Interstitial H in BaAg2GeSe4 in I222 (in the growth that favours it most) was studied in r²SCAN+rVV10 with HSE06 band edges, where its formation energy (charge +1, Fermi level at VBM) equals 1.82 eV, its formation energy (charge 0, Fermi level at VBM) equals 1.83 eV and its formation energy (charge -1, Fermi level at VBM) equals 1.86 eV.